one-shot HSE06 on r2SCAN+rVV10 orbitals and geometries predicts that a Pca2_1 Hf₀.₅Zr₀.₅O₂ (100) slab in vacuum (8 cation layers) (polar axis c, Hf and Zr in alternate planes, with 2 × (O replaced by 2 F) on each face per 26 Å² cell) (remark: not checked against measurements; the k-mesh can miss a band edge) has an ionization energy at the positive polar face of 10.12 eV, an ionization energy of the negative polar surface of 10.31 eV, an electron affinity (EA) on the face with positive polarisation charge of 4.45 eV, an E_vac − E_CBM at the negative polar face of 4.64 eV and a theoretical energy band gap (counting any surface states) of 5.7 eV.

PBEsol ΔSCF on r2SCAN+rVV10 geometries predicts that a Cl atom (in Cl5W; bonded to W, and to Ir of the surface; one of 2 alike) of reacted WCl6 (split into Cl5W (on Ir and O) and Cl (on Ir)) on Ir(111), with a quarter layer of O in fcc hollows (2×2) (coverage 0.98 per nm²) (remark: its lab check passed, but had no case like this; other products may be lower) has a BE(Cl 2p3/2) relative to the Fermi edge with single-line experimental calibration of 198.31 eV.

r2SCAN+rVV10 gives a lone rhodium adatom at an A step on Rh(111) whose edge has ruthenium in every second site (remark: this method missed its lab check on barriers; the program warned about an electronic state; the slab's magnetism may be an artefact; the added element's arrangement is assumed) a ledge diffusion barrier, hopping at the foot of the step of 0.828 eV.

r2SCAN-D4//ωB97X-D3(BJ) predicts that the gas-phase abstraction reaction of H atoms with ScBr₃ to give ScBr₂ and HBr (remark: the same calculation in ωB97M-V missed its lab check on transition metals' reaction enthalpies) has an enthalpy change of the reaction at 298 K of 88.9 kJ/mol.